DFT results

wurtzite AlN alloyed with Sc at 4.17% of the cation sites, fully relaxed, single Al46Sc2N48 SQS | HSE06 | static permittivity perpendicular to c (at fixed strain) 7.92 | static permittivity along c (at fixed strain) 9.50
wurtzite-type GaN doped with magnesium on 2.08% of the cation sites and oxygen on 2.08% of the anion sites, fully relaxed, single Ga47MgN47O SQS | PBEsol (remark: not checked against measurements) | static permittivity perpendicular to c (at fixed strain) 10.09 | static permittivity along c (at fixed strain) 11.22